Crystal & System & Method & Remark & Result \\
\hline
bcc molybdenum (110) junction with an approximately 7 Å thick melt-quenched MoO$_{2}$ film at the interface & lowest-energy structure of 3 small-cell samples, stack written from bottom to top, close-packed directions parallel & RPBE & the same calculation in r2SCAN missed its lab check; a learned potential made the glass; the film has reacted with the leads & rigid work of separation (at the weakest rigid cut) 1.44 J/m²; relaxed work of separation (at the weakest rigid cut) 0.63 J/m²; rigid work of separation (between the lower Mo and the MoO2) 4.69 J/m²; rigid work of separation (between the MoO2 and the upper Mo) 5.23 J/m² \\
fcc Rh(111) / melt-quenched Ta$_{3}$SiN$_{2}$ (≈ 10 Å) / fcc Rh(111) trilayer & mean of 3 small samples, listed from the bottom up, close-packed rows parallel, the two leads aligned & DFT-r2SCAN & this method missed its lab check; a learned potential made the glass & rigid work of separation (at the weakest rigid cut) 3.58 J/m² \\
the hcp Ru(0001) / about 4 Å of melt-quenched TiO / hcp Ru(0001) junction & the lowest in energy of 3 small samples, listed from the bottom up, close-packed rows parallel & DFT-PBEsol & the same calculation in r2SCAN missed its lab check; a learned potential made the glass & rigid work of separation (at the weakest rigid cut) 3.29 J/m²; relaxed work of separation (at the weakest rigid cut) 1.50 J/m²; rigid work of separation (between the lower Ru and the TiO) 4.51 J/m²; rigid work of separation (between the TiO and the upper Ru) 4.69 J/m² \\
the Si-terminated fluorite CoSi2(111) / about 10 Å of melt-quenched TaN / Si-terminated fluorite CoSi2(111) junction & the lowest in energy of 3 small samples, listed from the bottom up, close-packed rows parallel, the two leads aligned & RPBE & the same calculation in r2SCAN missed its lab check; a learned potential made the glass & rigid work of separation (at the weakest rigid cut) 2.68 J/m²; relaxed work of separation (at the weakest rigid cut) 2.10 J/m²; rigid work of separation (between the lower CoSi2 and the TaN) 2.68 J/m²; rigid work of separation (between the TaN and the upper CoSi2) 3.66 J/m² \\
bcc Mo(110) / about 7 Å of melt-quenched MoO2 / fcc Rh(111) junction & the lowest in energy of 3 small samples, listed from the bottom up, matched at 14:15 surface cells, strained by up to 1.7%, each crystal's close-packed rows turned from the last one's by 11° & DFT-r2SCAN & this method missed its lab check; a learned potential made the glass & rigid work of separation (at the weakest rigid cut) 1.64 J/m²; relaxed work of separation (at the weakest rigid cut) 0.82 J/m²; rigid work of separation (between the lower Mo and the MoO2) 9.70 J/m²; rigid work of separation (between the MoO2 and the upper Rh) 5.63 J/m² \\
the CsCl-type NiAl(110) / about 10 Å of melt-quenched Ti3SiN4 / CsCl-type NiAl(110) junction & the lowest in energy of 3 small samples, listed from the bottom up, close-packed rows parallel & RPBE & the same calculation in r2SCAN missed its lab check; a learned potential made the glass & rigid work of separation (at the weakest rigid cut) 2.07 J/m²; relaxed work of separation (at the weakest rigid cut) 1.51 J/m²; rigid work of separation (between the lower NiAl and the Ti3SiN4) 3.02 J/m²; rigid work of separation (between the Ti3SiN4 and the upper NiAl) 2.32 J/m² \\
fcc Cu(111) / melt-quenched Ta$_{2}$N (≈ 10 Å) / fcc Cu(111) trilayer & mean of 3 small samples, listed from the bottom up, close-packed rows parallel, the two leads twinned & DFT-r2SCAN & this method missed its lab check; a learned potential made the glass & rigid work of separation (at the weakest rigid cut) 2.97 J/m²; relaxed work of separation (at the weakest rigid cut) 2.73 J/m² \\
CsCl-type RhAl(110) / about 10 Å of melt-quenched TiN / CsCl-type RhAl(110) junction & lowest-energy structure of 3 small-cell samples, stack written from bottom to top, close-packed directions parallel & DFT-PBEsol & the same calculation in r2SCAN missed its lab check; a learned potential made the glass & rigid work of separation (at the weakest rigid cut) 2.84 J/m²; relaxed work of separation (at the weakest rigid cut) 2.39 J/m²; rigid work of separation (between the lower RhAl and the TiN) 2.84 J/m²; rigid work of separation (between the TiN and the upper RhAl) 3.36 J/m² \\